We ran r²SCAN on YRhGa6 (space group P4/mmm) and found that its volume is 18 Å³ per atom.